First-principles data

otherwise H-covered Ge(110), reaction GeH3CH3(g) → GeH2CH3* + H* (dissociative adsorption) at two bonded surface atoms (bare Ge and bare Ge), 1.36 nm² cell | r2SCAN+rVV10 | formed Ge-Ge bond length in the final state (FS) 2.44 Å | H-Ge bond length of the newly formed bond in the product 1.54 Å